Calculated properties

Crystal, Space group, Method, Remark, Result, experiment
calcium iron palladium nitride (Ca2FePdN), "P4/mmm, no. 123", r2SCAN, -, "electrons per atom (filled shells, Fe 3d) 6.5; band centre from the Fermi level (filled shells, Fe 3d) -2.71 eV; electrons per atom (filled shells, Pd 4d) 9.7; band centre from the Fermi level (filled shells, Pd 4d) -2.54 eV; electrons per atom (filled shells, N 2p) 4.6; band centre from the Fermi level (filled shells, N 2p) -3.98 eV", -
rubidium zinc fluoride (Rb3ZnF6), "I4/m, no. 87", HSE06, -, calculated least direct gap 1.14 eV, -
Ca2AuZn4Ga3 intermetallic, "P-4m2, no. 115", r2SCAN, -, interband ε2 (3 eV) 11; interband ε2 (5 eV) 5.8, -
potassium copper sulfide (KCu4S3), "P4/mmm, no. 123", r2SCAN, -, shear modulus 21.4 GPa; Young's modulus 56.5 GPa; Poisson ratio 0.32; density 4.68 g/cm³; hydrostatic bulk modulus 52.4 GPa; universal anisotropy index 0.51, "density = 4.565 g/cm³ (tetragonal, X-ray density)"
CoIn8 intermetallic, "P-62m, no. 189", r2SCAN, "metallic, and in good metals electrons carry most of the heat", bulk over shear modulus 2.81; longitudinal sound speed 3.04 km/s; transverse sound speed 1.50 km/s; mean sound speed 1.68 km/s; Debye temperature 175 K; minimum lattice thermal conductivity 0.41 W/(m K), -
BaLaCo4As4, P4/mmm, r2SCAN, -, largest spin moment within a sphere 0.99 μB; best other order less best altermagnet -156 meV per magnetic atom, -
Ca2Rh2Zn3Ga intermetallic, "Cm, no. 8", r2SCAN, -, elastic constant (C44) 50.5 GPa; elastic constant (C55) 22.8 GPa; elastic constant (C66) 27.5 GPa; elastic constant (C15) -2.8 GPa; elastic constant (C25) 2.6 GPa; elastic constant (C35) 6.5 GPa, -
Sc5Co4Rh, P4/mmm, r2SCAN, -, net magnetic moment 0.0 μB/atom, -
SrYCu2 intermetallic, "Amm2, no. 38", r2SCAN, -, width of hyperbolic range 0.00 eV; mean interband ε2 from 800 to 2500 nm 44, -
barium arsenide (Ba5As9), "Fdd2, no. 43", r2SCAN+rVV10, -, mean Bader basin volume (Ba) 28.3 Å³; mean Bader basin volume (As) 31.3 Å³, -
La2Mg3Ni2In, Cm, r2SCAN, -, mean Bader charge (La) 1.09 e; mean Bader charge (Mg) 1.09 e; mean Bader charge (Ni) -2.19 e; mean Bader charge (In) -1.07 e, -
MoCo2Ir, Amm2, r2SCAN, -, log moment slope with log volume 2.37; hydrostatic bulk modulus 260 GPa, -
MgIn2Se2S2, "R-3m, no. 166", r2SCAN+rVV10 shifted to the HSE06 gap, -, refractive index at 589 nm (across c) 2.58; refractive index at 589 nm (along c) 2.70, -
Fe3Al4, C2/m, r2SCAN, "metallic, and in good metals electrons carry most of the heat", bulk over shear modulus 1.47; longitudinal sound speed 7.20 km/s; transverse sound speed 4.30 km/s; mean sound speed 4.76 km/s; Debye temperature 596 K; minimum lattice thermal conductivity 1.6 W/(m K), -
K6IBr3Cl2, "C2/m, no. 12", r2SCAN+rVV10, -, volume 35 Å³/atom, -
Ag2SeO4, "I-42m, no. 121", r2SCAN, -, calculated band gap 0.5 eV, -